First-principles data

Formula & Case & Theory & Remark & Result \\
\hline
amorphous Al2O3 with 7.2 OH per nm² & reaction O-[C4H11Si]* + MoO2Cl2 → O-MoOCl2(O[C4H11Si])* at a full inhibitor layer of butylsilane (bound by SiH3(nBu) + H* → SiC4H11* + H2; 2.7 per nm²), less one molecule per cell,, 1.11 nm² cell & r2SCAN+rVV10 & an unconfirmed saddle; one patch of a glass that a learned potential made; the slab has a lower form & smaller reactive Si-O separation at the transition state 1.84 Å; longer reacting Si-O distance at the transition state 1.92 Å; r‡(Mo–O) for the reacting atoms 2.04 Å \\
clean W(110) surface & reaction Si(OH)(OtBu)3 → Si(OtBu)3* + OH* (Si(OH)(OtBu)3 = tris(tert-butoxy)(hydroxy)silane) at a full inhibitor layer of (dimethylamino)trimethylsilane (bound by SiMe3(NMe2) → SiC5H14N* + ½ H2; 2.0 per nm²), less one molecule per cell,, 1.48 nm² cell & r2SCAN+rVV10 & - & r‡(Si–O) for the reacting atoms 2.09 Å; r‡(Si–W) for the reacting atoms 2.91 Å; r‡(O–W) for the reacting atoms 2.19 Å \\